{"formula": "Al0.67Sc0.33N with dual cation substitution by Zn (2.08%) and Si (2.08%) in the layered-hexagonal (h-BN-type) phase, layers held planar", "case": "stress-free, one quasi-random Al30Sc16SiZnN48 cell", "xc": "LDA", "remark": "not checked against measurements", "total energy relative to the wurtzite structure [meV per formula unit]": 36.3}
{"formula": "α-cristobalite SiO2(101) with 4.9 single silanols per nm²", "case": "reaction O-AlBr2* + H2O → O-AlBr(OH)* + HBr (co-reactant's ligand exchange; following O-H* + AlBr3 → O-AlBr2* + HBr; the grafted Al is bonded to one O and one OH of the surface), 1.63 nm² cell", "xc": "HSE06-D3(BJ)//r2SCAN+rVV10", "remark": "r2SCAN+rVV10 missed its lab check on barriers; a higher saddle may lie on the way; a lower path may exist; the products lie above the transition state; the saddle covers only part of the step", "forward barrier from the adsorbed state [eV]": 1.22, "E(TS) − E(separated reactants) [eV]": 0.15, "effective activation barrier E_eff (maximum height of any state above any preceding state, desorption included) [eV]": 1.71}